Calculated properties

Formula; Symmetry; Method; Remark; Formation energy referenced to the C2/m phases of HgSb2Se2Cl2 and HgSb2S2Cl2 [meV atom⁻¹]
HgSb2SeSCl2; Cm; hybrid DFT (HSE06); doubtful: it relaxed to a cell whose proportions differ from the given one's by over 8%; 1.552